We ran HSE06 (partly with r2SCAN force constants) + T-matrix on substitutional As (As_C) in diamond (C) (charge +1) (remark: not checked against measurements; from a small supercell, whose images affect the defect strongly) and found that its lowest resonant phonon-scattering frequency (sharp or broad, from the scattering phase shifts) is 9.3 THz.